First-principles data

When SiH2(NHtBu)2 adsorbed on bare Ti(0001) (coverage 0.64 × 10¹⁴ cm⁻², molecular state) is calculated with r2SCAN+rVV10 (remark: the slab's magnetism is unchecked; the slab's magnetism is probably much exaggerated; at best metastable, as a reacted form is lower in r2SCAN+rVV10), the shortest bond from adsorbate Si to surface Ti is 2.52 Å, the shortest bond from adsorbate N to surface Ti is 2.38 Å, the shortest bond from adsorbate H to surface Ti is 1.93 Å, the largest change in Si-H bond length on adsorption is 0.150 Å, the largest change in Si-N bond length on adsorption is 0.114 Å and the largest change in C-N bond length on adsorption is 0.034 Å. We ran HSEsol on the complex formed by substitutional F on the O site and substitutional Sr on the La site (F_O–Sr_La) in rhombohedral lanthanum aluminate (ground-state configuration in each charge state) (remark: rough, as the host's stress is far from linear; depends on the cell's size; not checked against measurements) and found that its pressure coefficient of the transition level's height above the valence band (+1/0) is -3 meV/GPa and its pressure coefficient of the transition level's depth below the conduction band (+1/0) is -8 meV/GPa. When an O atom (bonded to 2 Ga and 1 Zn; 3.52 Å from the defect) at an O vacancy (charge +2; the missing O was bonded to 2 Ga and 1 Zn; nearest metals Zn at 2.6 Å, Ga at 2.9 Å, Ga at 3.0 Å, Zn at 3.1 Å and Zn at 3.2 Å) in amorphous In-Ga-Zn-O (In:Ga:Zn = 1:1:2) is calculated with DFT-r2SCAN (remark: such values missed their lab check; a learned potential made the glass; includes a lasting rearrangement of the glass), the quadrupole coupling C_Q of ¹⁷O is 4.72 MHz and the field-gradient asymmetry η is 0.59. We ran DFT-r2SCAN on the complex formed by substitutional Sn and interstitial F (Sn_Ge–F_i) in germanium (at the measured lattice, charge +1, C1 but nearly Cs symmetry, local vibrational mode: the highest of 2, an asymmetric Ge-F-Sn stretch) and found that its harmonic wavenumber is 518 cm-1 and its harmonic wavenumber (64-site cell, one k-point) is 520 cm-1. When an O atom (bonded to 3 Ga; 2.63 Å from the defect) at an O vacancy holding two H (charge +2; as one H on metal and a hydroxyl; the missing O was bonded to 3 Ga; nearest metals Ga at 1.6 Å, Ga at 2.6 Å, Ga at 3.0 Å, Ga at 3.3 Å and Ga at 3.3 Å) in amorphous Ga-Zn mixed oxide with a molar Ga-to-Zn ratio of 5:1 is calculated with LAK on r2SCAN geometries (remark: such values missed their lab check; a learned potential made the glass), the quadrupole coupling C_Q of ¹⁷O is 5.09 MHz. When Pd2Al3 [No. 164] (D5_13, shear on the (10-11) plane in the [-12-10] direction, remaining stresses relaxed to zero) is calculated with RPBE (remark: the same calculation in r2SCAN missed its lab check; the indices depend on the axes' setting, which may be turned 180° about c from the usual one; in r2SCAN an instability sets in before the peak), the ideal shear strength (first peak of the true stress) is 11.1 GPa. When solid Fe(C13H21)(P5) (C13H21 has SMILES CC(C)(C)c1cc[c-](C(C)(C)C)c1) (molecular crystal, space group Pca21, 4 formula units per primitive cell, an ordered model of a disordered crystal) is calculated with r2SCAN-D4//rev-vdW-DF2 (remark: the same calculation in rev-vdW-DF2 missed its lab check on differences between like compounds), the static sublimation energy (no vibrations) is 108.1 kJ/mol, the sublimation enthalpy at 298 K (estimated as the static energy minus 2RT) is 103.2 kJ/mol and the D4 dispersion part of the static sublimation energy is 79.0 kJ/mol. When the aqueous oxidation of the Si-H bond of Si(OSiH3)2(SiH3)-H (a cluster model of silicon's native oxide) by H2O2 with F⁻ (stepwise oxidation mechanism, with 3 additional explicit waters, etchant as a preformed complex at 1 M) is calculated with ωB97M-V/SMD//B3LYP-D4 (remark: this method missed its lab check; the change with temperature is unreliable), the Gibbs energy barrier at 80 °C (largest rise from the reactants or any minimum reached first) is 100.1 kJ/mol and the log10 of the Eyring rate per bond in s⁻¹ (80 °C, 1 mol/L of preassociated etchant) is -1.9. When the reaction Al(C2H5)Cl* → AlCl* + C2H5* on Al/Cu-terminated η2-CuAl(001) (axes b < c < a) is calculated with rev-vdW-DF2, the Al-C distance in the transition state (breaking bond) is 3.05 Å, the magnitude of the transition state's imaginary frequency (rigid slab) is 29 cm-1, the net Bader charge on the adsorbate in the transition state is -0.88 e and the zero-point correction to the forward barrier is -0.03 eV. When the reaction Ti(CH3)2Cp2* → Ti(CH3)Cp2* + CH3* on Si/Ti-terminated C54-TiSi2(131) (axes a < b < c) is calculated with harmonic transition-state theory on RPBE//rev-vdW-DF2 (remark: an adsorbate's ring lies on the surface, and has nearly left its metal; the barrier may be too low, as DFT didn't follow the whole path), the log10 of the backward rate constant in s⁻¹ (300 °C, per site at unit coverages) is 9.6. We ran transition-state theory on r2SCAN+rVV10 on the reaction O-SiH2Me* + NH3 → O-SiHMe(NH2)* + H2 (co-reactant's ligand exchange; following O-H* + SiH3Me → O-SiH2Me* + H2; the grafted Si is bonded to one O of the surface) on α-cristobalite SiO2(101) with 4.9 single silanols per nm² (1.63 nm² cell) (remark: this method missed its lab check on barriers; a higher saddle may lie on the way) and found that its log10 of the rate of crossing the barrier in s⁻¹ (from the gas at 1 Torr, per free site, 100 °C) is -6.4, its log10 of the rate of crossing the barrier in s⁻¹ (from the gas at 1 Torr, per free site, 200 °C) is -5.0, its log10 of the rate of crossing the barrier in s⁻¹ (from the gas at 1 Torr, per free site, 300 °C) is -4.1, its log10 of the rate of crossing the barrier in s⁻¹ (from the gas at 1 Torr, per free site, 400 °C) is -3.4, its log10 of the rate constant of crossing the barrier in s⁻¹ (from the adsorbed state, 100 °C) is -5.8 and its log10 of the rate constant of crossing the barrier in s⁻¹ (from the adsorbed state, 200 °C) is -2.4. When substitutional La on an Al site near the amorphous Al2O3/amorphous InGa3Zn2O8 interface (at a depth of 0.4 Å in amorphous InGa3Zn2O8 from interface 1, 5-fold coordinated by O) is calculated with DFT-HSE06 (remark: one site in one model; includes a wider rearrangement of the stack; involves a charge at which the stack's own anions bond to each other; not converged with the cell's size), the effective correlation energy U (charge +1) is -1.80 eV. We ran LAK on r2SCAN geometries on a Ga atom (bonded to 4 O; 3.72 Å from the defect) at an O vacancy with one H 2.1 Å away (charge +1; as H on metal; the missing O was bonded to 3 Ga; the metals nearest to the vacant site are Ga at 1.9 Å, Ga at 2.2 Å, Ga at 2.4 Å, Zn at 2.6 Å and Zn at 2.7 Å) in amorphous Ga-Zn mixed oxide with a molar Ga-to-Zn ratio of 1:2 (remark: such values missed their lab check; a learned potential made the glass; the sign means little, as η is near 1) and found that its quadrupole coupling C_Q of ⁷¹Ga is 12.7 MHz. We ran r2SCAN ΔSCF on r2SCAN+rVV10 geometries on a C atom (bonded to 2 H, N and C; one of 2 alike) of intact adsorbed SiMe3(NEt2) on bare W(110) slab (adsorbed at a surface density of 0.88 × 10¹⁴ per cm²) (remark: its lab check passed, but had no case like this) and found that its core-level C 1s binding energy (from the Fermi level, calibrated to one measured line) is 285.92 eV. When an I atom (bonded to Si; one of 2 alike) of intact adsorbed SiI4 on hydroxylated (-111) face of monoclinic-phase HfO2 bearing 2.3 terminal and 2.3 bridging OH groups per square nanometer (adsorbed at a surface density of 0.76 × 10¹⁴ per cm²) is calculated with r2SCAN+rVV10 (remark: partly dissociated, with a bond stretched by over 18%; at best metastable, as a reacted form is lower), the bond length I-Si is 2.47 Å and the height above the adsorbate-free surface's top heavy atom is 2.5 Å. We ran DFT-r2SCAN on an O atom (bonded to 3 Ga; 2.92 Å from the defect) at an O vacancy holding two H (charge 0; as two H on metals; the missing O was bonded to 3 Ga; nearest metals Ga at 1.7 Å, Ga at 2.1 Å, Ga at 2.9 Å, Ga at 3.2 Å and Ga at 3.5 Å) in amorphous Ga2O3 (remark: such values missed their lab check; a learned potential made the glass) and found that its quadrupole coupling C_Q of ¹⁷O is 5.62 MHz and its field-gradient asymmetry η is 0.10. We ran LAK with a full core hole on r2SCAN geometries on an O atom (neighbours Ga at 1.80 Å (which has 3 O), Ga at 1.86 Å (4 O), Zn at 1.99 Å (4 O); 2.76 Å from the defect) at an O vacancy (charge +2; the missing O was bonded to 2 Ga and 1 Zn; nearest metals Ga at 2.1 Å, Zn at 2.6 Å, Zn at 3.0 Å, Ga at 3.3 Å and Zn at 3.4 Å) in amorphous Ga-Zn mixed oxide with a molar Ga-to-Zn ratio of 1:5 (broadening = 1 eV, energy calibrated to expt. ZnO peak) (remark: not checked against measurements; a learned potential made the glass) and found that its peak cross-section of the O K-edge absorption (1st of 3 peaks) is 0.65 Mb, its peak cross-section of the O K-edge absorption (2nd of 3 peaks) is 0.99 Mb and its peak cross-section of the O K-edge absorption (3rd of 3 peaks) is 0.43 Mb. We ran rev-vdW-DF2 on outward C diffusion at the Ni-terminated (100) facet of δ-Ni2Si (axes b < a < c, 1.9 C atoms/nm², from its most stable site up to 2.15 Å deep to that on the surface) (remark: not checked against measurements; a lower minimum on the inner side makes the barrier from there higher; the highest saddle may be that of a move along the surface) and found that its zero-point correction to the barrier is -0.01 eV. We ran rev-vdW-DF2 on SiHCl3 on the Si-terminated CoSi2(111) surface with a precoverage of 4.0 Cp per nm² (lateral cell area: 1.49 nm²) (remark: the layer has a lower arrangement that the search missed) and found that its net Bader charge on the adsorbate is -0.01 e, its work function change on adsorption is 0.11 eV and its highest harmonic wavenumber of the adsorbate is 2264 cm-1. When the complex formed by substitutional vanadium on the Si site and interstitial H in 4H-silicon carbide (4H polytype, charge +1, spin 1/2, on the quasi-cubic site of Si, about C1 symmetry, nucleus: C with 3 Si at 1.87 to 1.91 Å and 1 V at 1.89 Å, 1.89 Å from the atom with the most spin) is calculated with PBEsol on HSE06 geometries, the isotropic ¹³C hyperfine coupling a is -11.1 MHz, the axial ¹³C hyperfine coupling b (A∥ = a + 2b) is -1.06 MHz and the net spin on the atom (in its Voronoi cell) is -0.019 electrons. When the gas-phase ligand exchange Cu(P(CH3)3)(acac) + Zn(C2H5)2 → Cu(P(CH3)3)(C2H5) + Zn(C2H5)(acac) (acac: acetylacetonate) is calculated with PBE0-D3(BJ)//ωB97X-D3(BJ) (remark: not checked against measurements), the reaction enthalpy at 298 K is 7.5 kJ/mol. When a Ga atom (neighbours O at 1.81, 1.81, 1.83 and 1.85 Å; nearest metal Ga at 2.83 Å) in amorphous In-Ga-Zn-O (In:Ga:Zn = 1:4:1) (quenched, defect-free, sample ID 8) is calculated with HSE06 ΔSCF on r2SCAN geometries (remark: not checked against measurements; a learned potential made the glass), the core-level Ga 2p binding-energy shift (relative to its element's mean in the defect-free film) is 0.08 eV. When the Mo/Si-terminated tetragonal MoSi2(110) surface with one top-plane Si atom replaced by Mg is calculated with r2SCAN+rVV10 on rescaled rev-vdW-DF2 geometries (remark: the same calculation in rev-vdW-DF2 missed its lab check on pure metals), the substitution energy (Mg taken from solid Mg, Si returned to solid Si) is 0.19 eV and the segregation energy (from the like site 4.5 Å deep, negative if this site is favored) is -1.36 eV. We ran DFT-HSE06 on Ti on Sn's site in rutile SnO2 [P42/mnm] (net spin 1 μB at charge +1 and 0 μB at charge 0) and found that its transition level above valence band (+1/0) is 0.28 eV and its transition level below conduction band (+1/0) is 2.58 eV. We ran RPBE ΔSCF on r2SCAN+rVV10 geometries on an O atom (bonded to C and Si; one of 3 alike) of intact adsorbed (3-aminopropyl)triethoxysilane on bare Cu(111) slab (adsorbed at a surface density of 0.67 × 10¹⁴ per cm²) (remark: not checked against measurements; the hole is probably overscreened in this small cell) and found that its core-level O 1s binding-energy shift (relative to O bonded to C and Si in gaseous APTES, after adding the adsorbate-free surface's work function) is -0.35 eV. We ran PBE0-D3(BJ)//ωB97X-D3(BJ) on the polar dissociation of an isolated SbCl2(NiPr2) molecule to SbCl(NiPr2)⁺ and Cl⁻ by electron impact (remark: not checked against measurements) and found that its thermochemical threshold energy at 0 K is 6.57 eV. When dissociation of adsorbed SiCl3OH into SiCl2OH* and Cl* on Si-terminated Mo5Si3(110) is calculated with rev-vdW-DF2 (remark: not checked against measurements), the reaction energy (each species adsorbed separately) is -1.65 eV. When the reaction Al(EtCp)Cl* → AlCl* + (EtCp)* on Al-terminated Ni2Al3(10-11) is calculated with optB88-vdW//rev-vdW-DF2 (remark: the same calculation in rev-vdW-DF2 missed its lab check; DFT didn't follow the whole path), the activation barrier from the adsorbed reactant is 0.63 eV. We ran r2SCAN ΔSCF on an O atom (of a hydroxyl; neighbours Ga at 1.89 Å (which has 5 O), Zn at 1.95 Å (4 O); H at 0.968 Å; 0.97 Å from the defect) at interstitial H (charge +1; as a hydroxyl; nearest metals Zn at 2.4 Å, Ga at 2.4 Å, Ga at 2.6 Å, Zn at 2.6 Å and Ga at 2.8 Å) in amorphous Ga-Zn oxide (Ga:Zn = 2:1) (remark: a learned potential made the glass; includes a lasting rearrangement of the glass; without the cell's charged background, about 0.2 eV higher per unit of positive charge) and found that its core-level O 1s binding-energy shift (relative to its element's mean in the defect-free film) is 0.95 eV. When a C atom (in C5H5Mg; bonded to H, 2 C and Mg; one of 3 alike) of the adsorbed product of the step N-H* + MgCp2 → N-Mg(C5H5)* + CpH on AlN(10-10) with coadsorbed NH2 and H, one on each first-layer Al and N atom, respectively (adsorbed at a surface density of 1.08 × 10¹⁴ per cm²) is calculated with r2SCAN ΔSCF on r2SCAN+rVV10 geometries (remark: not checked against measurements; the product may have lower forms), the core-level C 1s binding-energy shift (relative to C bonded to H, 2 C and Mg in gaseous MgCp2) is -1.46 eV, the initial-state part of the C 1s shift (relative to C bonded to H, 2 C and Mg in gaseous MgCp2) is -0.43 eV and the final-state (screening) part of the C 1s shift (relative to C bonded to H, 2 C and Mg in gaseous MgCp2) is -1.03 eV. When a Zn atom (neighbours O at 1.91, 1.96, 2.03 and 2.05 Å; nearest metal Zn at 2.80 Å) in amorphous Ga-Zn oxide (Ga:Zn = 1:1) (defect-free, quenched sample 7) is calculated with DFT-r2SCAN (remark: not checked against measurements; a learned potential made the glass), the initial-state Zn 1s binding-energy shift (relative to its element's mean in the defect-free film) is -0.02 eV. We ran r2SCAN+rVV10 on (Mg, Mo) co-doped monoclinic HfO2 (P21/c) with 6.25% Mg and 6.25% Mo on the cation sites (zero pressure, one Hf28Mg2Mo2O64 SQS) and found that its mean static permittivity (at fixed strain) is 19.1, its lowest principal static permittivity (at fixed strain) is 15.3, its middle principal static permittivity (at fixed strain) is 20.2 and its highest principal static permittivity (at fixed strain) is 21.7.